Calculated properties

formula & space group & system & functional & remark & EA [eV] \\
\hline
monoclinic AgGaOS(001) & P2₁/c & 11.6 Å thin film & DFT (LDA) & - & 4.85 \\
rhombohedral SiSbTe₃ & R3̄ & two-dimensional structure, 4L & vdW-DF2 & - & 4.08 \\
tetragonal Cd₂HgS₂Te(100) & I4̄m2 & 6.5 Å thin film & r2SCAN+D4 & - & 4.26 \\
tetragonal PoGa₂Se₄(100) & I4/m & 11.3 Å thin film & DFT-r2SCAN & - & 4.63 \\
orthorhombic Rb₂PtAs₂(100) & Cmcm & 13.2 Å thin film & DFT-HSE06 & - & 1.81 \\
CdI2 & P-3m1 & sheet, 3 layers & rVV10 & - & 4.30 \\
rhombohedral MgY₂CoO₆(112̄0) & R3̄ & 8.1 Å thin film & r2SCAN+rVV10 & - & 5.46 \\
monoclinic Mg₂Nb₂O₇(010) & C2/m & 13.1 Å thin film & DFT-PBEsol & - & 3.48 \\
Sc2InGa2N5 & C2/m & (001) surface, 9.9 Å film & DFT-HSE06 & - & 4.30 \\
trigonal CsMnInCl₆(112̄0) & P312 & 6.5 Å thin film & vdW-DF2 & - & 4.69 \\
rhombohedral B₄P₂AsSb(112̄0) & R3m & 8.4 Å thin film & DFT-PBEsol & - & 4.88 \\
CaSn₂Te₃ & - & film, in (001) orientation,, ~13 Å slab cut parallel to {110} of the cubic parent structure, with Se occupying the outermost Te sites & HLE16 & - & 4.85 \\
InAlSe2 & R3m & (11-20) surface, 7.4 Å film & HISS & - & 4.52 \\
cubic ZrNH(110) & F4̄3m & 5.3 Å thin film & DFT-HSE06 & - & 3.10 \\
monoclinic In₂B₂As₃Sb(010) & Cm & 3.7 Å thin film & HSEsol & doubtful: this k-mesh is coarse for a metal & 3.84 \\
Y2MnAsO8 & I-4m2 & (100) surface, 7.1 Å film & DFT-r2SCAN & - & 4.94 \\
Sc2InN3 & P4/nmm & (100) surface, 8.0 Å film & DFT-HSE06 & - & 3.42 \\
Ga5As3Sb2 & I-4m2 & (100) surface, 6.2 Å film & DFT-PBEsol & - & 4.63 \\
CdAt2 & R-3m & sheet, 4 layers & HSE06+D3 & - & 4.01 \\
monoclinic FrAlPo₂(100) & C2/c & 11.2 Å thin film & DFT-HSE06 & - & 2.67 \\
tetragonal SrLa₂S₂F₄(100) & I4/mmm & 6.0 Å thin film & DFT-HSE06 & - & 2.59 \\
monoclinic V₂CdBr₆ & C2/m & two-dimensional structure, 1 ML & DFT (LDA) & not the ground state & 3.72 \\
Mg2CdS2Se & Cmc21 & (100) surface, 6.2 Å film & DFT-HSE06 & - & 3.04 \\
SnHg3S4 & I-42m & (100) surface, 6.0 Å film & optB88-vdW & - & 3.95 \\
ordered InTe₀.₅S₀.₅ & - & substitutional selenium impurity at the sulfur site in a sheet, on 1 of 9 sublattice sites & DFT (LDA) & doubtful & 4.93 \\
rhombohedral KRhSe₂(112̄0) & R3m & 5.7 Å thin film & mBEEF & - & 3.62 \\
orthorhombic Cs₃H₂F(001) & Immm & 19.6 Å thin film & DFT-PBEsol & - & 0.80 \\
orthorhombic ordered In₀.₄Ga₀.₆As₀.₂Sb₀.₈(010) & Imm2 & 6.6 Å thin film & DFT-r2SCAN & - & 4.58 \\
Ba₆Pd₂Zn & - & film, in (112̄0) orientation,, about 8 Å thick, orientation given in the ordered crystal's axes, with calcium in place of the outermost barium & HSE12+SOC & - & 2.43 \\
trigonal In₂S(101̄0) & P31m & 11.4 Å thin film & BEEF-vdW & - & 4.20 \\
Sr2ZnPAs & P21/m & (100) surface, 14.1 Å film & DFT-r2SCAN & - & 2.29 \\
FeF2 & C2/m & (110) surface, 3.7 Å film & HISS & not the ground state; doubtful: this k-mesh is coarse for a metal & 3.91 \\